Calculated properties

* Ruddlesden–Popper KLaTiO$_{4}$, (100)-oriented surface, 3.8 Å thin film: LDA (remark: doubtful: it includes the strain energy of another functional's geometry) surface formation energy 0.96 J/m2
* orthorhombic NiGe, (010)-oriented surface, 3.5 Å thin film: PBEsol surface formation energy 1.49 J/m2
* Pb$_{2}$SSe (P4/nmm), (100)-oriented surface, 8.6 Å thin film: PET-OMat-S (machine-learned potential) surface formation energy 0.22 J/m2
* Ca$_{2}$CuO$_{3}$ (Immm), (001)-oriented surface, 12.0 Å thin film: r²SCAN+D3(BJ) (remark: doubtful: it includes the strain energy of another functional's geometry) surface formation energy 1.16 J/m2
* NbVO$_{5}$ (Cm), (010)-oriented surface, 7.4 Å thin film: RPBE (remark: doubtful: it includes the strain energy of another functional's geometry) surface formation energy 0.27 J/m2
* Ga$_{2}$Al$_{2}$PAs$_{3}$ (R3m), (11-20)-oriented surface, 3.9 Å thin film: LDA surface formation energy 0.73 J/m2
* Ga$_{5}$N$_{2}$P$_{2}$As (R3m), (11-20)-oriented surface, 5.4 Å thin film: PBE (remark: doubtful: it includes the strain energy of another functional's geometry) surface formation energy 0.45 J/m2
* CuInSSe (Cc), (010) surface, 8.1 Å film: PET-OMat-S (machine-learned potential) surface formation energy 0.34 J/m2
* quartz-type GeO$_{2}$, (0001)-oriented surface, 7.5 Å thin film: PBEsol (remark: doubtful: it includes the strain energy of another functional's geometry) surface formation energy 0.94 J/m2
* PtAl (P4/mmm), (110)-oriented surface, 4.5 Å thin film: EAM (force field) surface formation energy 1.18 J/m2
* CsNa$_{3}$O$_{2}$ (C2/m), (100)-oriented surface, 6.7 Å thin film: LDA (remark: doubtful: it includes the strain energy of another functional's geometry) surface formation energy 0.36 J/m2
* Ti$_{2}$IrNiGe$_{2}$ (Pmn2$_{1}$), (100)-oriented surface, 7.7 Å thin film: PBEsol (remark: doubtful: it includes the strain energy of another functional's geometry) surface formation energy 2.21 J/m2
* face-centered cubic Al, (111)-oriented surface, 11.5 Å thin film: PET-OMAD-S (machine-learned potential) surface formation energy 0.95 J/m2; vs observed: Al (Fm-3m): mean surface energy 1.14 J/m² (at 23-32% of melting temperature, possibly oxidized surface, void annealing)
* SiC2 (P-3m1), (11-20) surface, 5.8 Å film: RPBE (remark: doubtful: it includes the strain energy of another functional's geometry) surface formation energy 1.08 J/m2
* 211 MAX phase Zr$_{2}$CAl, (10-10)-oriented surface, 14.2 Å thin film: r2SCAN surface formation energy 2.30 J/m2
* Ni (Fm-3m), (111) surface, 12.0 Å film: EAM (force field) surface formation energy 1.44 J/m2; vs observed: Ni (Fm-3m): mean surface energy 1.9 J/m² (solid-vapour, near melting point)
* Fe$_{3}$Si (Fm-3m), (110)-oriented surface, 7.9 Å thin film: PBE surface formation energy 2.25 J/m2
* BeCo (Pm-3m), (110) surface, 5.5 Å film: PBEsol (remark: doubtful: it includes the strain energy of another functional's geometry) surface formation energy 3.49 J/m2
* IrNiSi$_{2}$ (Pmn2$_{1}$), (100)-oriented surface, 5.2 Å thin film: PET-OMat-S (machine-learned potential) surface formation energy 1.84 J/m2
* Sc$_{2}$InN$_{3}$ (C2/m), (100)-oriented surface, 14.2 Å thin film: PET-OMat-S (machine-learned potential) surface formation energy 2.01 J/m2
* LaVN$_{2}$F$_{2}$ (Imma), (110)-oriented surface, 8.0 Å thin film: PW91 surface formation energy 0.62 J/m2
* In2Al3P2As3 (R3m), (11-20) surface, 4.1 Å film: SevenNet-l3i5 (machine-learned potential) surface formation energy 0.51 J/m2
* Be (P6$_{3}$/mmc), (11-20)-oriented surface, 3.4 Å thin film: PBEsol (remark: doubtful: it includes the strain energy of another functional's geometry) surface formation energy 2.31 J/m2; vs observed: Be (hcp, P63/mmc): mean surface energy 1 J/m²
* wurtzite GaAs, (10-10)-oriented surface, 13.7 Å thin film: PBEsol surface formation energy 0.62 J/m2; vs observed: GaAs (F-43m): surface energy 0.87 J/m² ((110) face, fracture energy, fracture experiments)